Simulation summary

| Crystal | Space group | Case | Method | Remark | Result |
|---|---|---|---|---|---|
| cubic GaMn₂Mo | Fm3̄m | - | r2SCAN | doubtful | total magnetic moment per atom 1.36 μB/atom |
| Cu7Ag | Fm-3m | on the lattice of Pd7Ag | HSE06 | doubtful | θD from the mean sound velocity 245.4 K |
| rhombohedral ScSb₃Se₆ | R3̄m | +1% biaxial strain parallel to (0001), zero out-of-plane strain | r²SCAN+rVV10 | - | average nearest-neighbor distance 2.789 Å; shortest Sc nearest-neighbour distance 2.640 Å; distance from Sc to its farthest first-shell neighbor 2.886 Å |
| tetragonal scheelite bismuth vanadium tetraoxide | - | - | HSE06 | - | average electron effective mass 1.07 mₑ |
| orthorhombic Ge₄SiC₃ | Pmm2 | at a pressure of 2 GPa | mBEEF | - | computed energy band gap 0.29 eV |
| monoclinic Cr₂Cu₂Sr₂TeS₅ | Pm | fixed Ba₂Cu₂Cr₂TeS₅ cell | r2SCAN | - | VRH shear modulus G 25.73 GPa; Young's modulus (Voigt–Reuss–Hill average) 64.55 GPa; largest atomic spin magnetic moment 3.084 Bohr magnetons; Poisson's ratio from the Hill-averaged bulk and shear moduli 0.255; longitudinal wave speed cL in a polycrystal 4.246 km s⁻¹; transverse acoustic velocity vT in polycrystalline form 2.437 km s⁻¹ |
| tetragonal Zn₂Ni₂PtIrTi₂ | P4̄m2 | - | HSE06 | - | average volume per atom 13.6 Å^3/atom |
| BaCaPb4 | Pnma | +4.5% biaxial strain in the (010) plane, other dimensions held | r2SCAN | - | average nearest-neighbor distance 3.288 Å; shortest Ca nearest-neighbour distance 3.264 Å; distance from Ca to its farthest first-shell neighbor 3.984 Å |